Task: estimate the r2SCAN on HSE06 geometries result for the F_O–N_O pair in cubic Y2O3 (Ia-3) (charge state -1, total spin 1/2, approximate point group C1) (remark: this charge is never the stable one).
Answer: sum of F atomic spin populations 0.09 electrons, sum of N atomic spin populations 0.00 electrons, sum of O atomic spin populations 0.35 electrons and sum of Y atomic spin populations 0.56 electrons

Q: What does HSE06 give for F on O's site next to Mg on Zr's site in monoclinic ZrO2 (P21/c) (charge 0, spin 1/2, on the O site with 3 Zr at a mean 2.09 Å, about C1 symmetry) (remark: this charge is never the stable one)?
A: The sum of F atomic spin populations is 0.00 electrons, the sum of Mg atomic spin populations is 0.00 electrons, the sum of O atomic spin populations is 1.03 electrons and the sum of Zr atomic spin populations is -0.03 electrons.

Q: What does HSE06 give for the F_O–Nb_Hf pair in monoclinic HfO2 (defect charge 0, spin quantum number 1, O lattice site coordinated to 3 Hf, ⟨d⟩ = 2.08 Å, point symmetry approx. C1)?
A: The sum of F atomic spin populations is 0.06 electrons, the sum of Hf atomic spin populations is 0.07 electrons, the sum of Nb atomic spin populations is 1.52 electrons and the sum of O atomic spin populations is 0.36 electrons.

Q: What does r2SCAN on HSE06 geometries give for F on O's site next to Mg on Ti's site in anatase TiO2 (I41/amd) (charge 0, spin 1/2, about C2v symmetry) (remark: this charge is never the stable one)?
A: The sum of F atomic spin populations is 0.00 electrons, the sum of Mg atomic spin populations is 0.00 electrons, the sum of O atomic spin populations is 1.06 electrons and the sum of Ti atomic spin populations is -0.06 electrons.